DFT results

According to optPBE-vdW, In₆NP₄As (space group P3m1) has a calculated band gap of 0.00 eV.
According to DFT-HSE06, Zn₇Se₂S₄Te (space group Cm) has an average distance between Se and its 4 nearest neighbours of 2.460 angstrom and an average distance between S and its 4 nearest neighbours of 2.372 angstrom.
At the r2SCAN+D4 level, Mg₅Se₂Te₃ (space group I4̄m2) shows a lowest q = 0 optical phonon frequency ν_opt (minus sign if imaginary) of 42.04 cm⁻¹, an average high-frequency dielectric constant of 4.744, a directionally averaged long-wavelength refractive index of 2.178 and a n_e − n_o of 0.003.
At the DFT-PBEsol level, ZrWIr₆ (space group P4/mmm) (with the lattice vectors of TaWIr₆) shows a density of states within about 0.2 eV of the Fermi energy of 0.372 states/eV per atom.